Computed values

orthorhombic Cs2Sb2Sn (Ibam) by r2SCAN → shear modulus 5 GPa, Young's modulus 13 GPa
orthorhombic B2C14Ca (Fmm2) by r2SCAN → shear modulus 86 GPa, Young's modulus 204 GPa
tetragonal BBe16C7 (P4/mmm) by r2SCAN → shear modulus 224 GPa, Young's modulus 489 GPa
SrCaVMoO6 (C2/c) by r2SCAN → shear modulus 97 GPa, Young's modulus 247 GPa
Cu2Pd3O8 (C2/m) by r2SCAN+U → shear modulus 57 GPa, Young's modulus 150 GPa
orthorhombic scandium niobate (P21212) by r2SCAN → shear modulus 82 GPa, Young's modulus 215 GPa
tetragonal C2ReTa3 (P4mm) by r2SCAN → shear modulus 162 GPa, Young's modulus 411 GPa
rhombohedral N2TiZr (R-3m) by r2SCAN → shear modulus 168 GPa, Young's modulus 418 GPa
orthorhombic BiGaMnO5 (Pbam) by r2SCAN+U → shear modulus 81 GPa, Young's modulus 210 GPa
Na5Sn2Bi (P4/mmm) by r2SCAN+rVV10 → shear modulus 12 GPa, Young's modulus 30 GPa
trigonal AlBiLuTe3 (P-3m1) by r2SCAN+D4 → shear modulus 13 GPa, Young's modulus 32 GPa
trigonal AgMgSb2Tm (P3m1) by r2SCAN+rVV10 → shear modulus 31 GPa, Young's modulus 80 GPa
Sb3AsO6 (R-3m) by r2SCAN+rVV10 → shear modulus 16 GPa, Young's modulus 39 GPa
tetragonal AlPt2Si3 (P-4m2) by r2SCAN → shear modulus 44 GPa, Young's modulus 122 GPa
monoclinic O4SnTi (Pc) by r2SCAN → shear modulus 91 GPa, Young's modulus 238 GPa
trigonal N6RbZr5 (P-3m1) by r2SCAN → shear modulus 103 GPa, Young's modulus 260 GPa